Calculated properties

- Zn-doped antipolar orthorhombic Pbca Hf0.5Zr0.5O2 with 3.12% Zn on the cation sites and 1.56% charge-compensating O vacancies on the O sites, film constrained in plane to the (111) net of the polar phase, biaxially strained by 0%, own lowest-energy orientation, alloy modeled by one Zr16Hf15ZnO63 SQS: r2SCAN+rVV10 average Bader charge per Zn atom 1.38 e, average Bader charge per Hf atom 2.73 e, average Bader charge per Zr atom 2.69 e, average Bader charge per O atom -1.35 e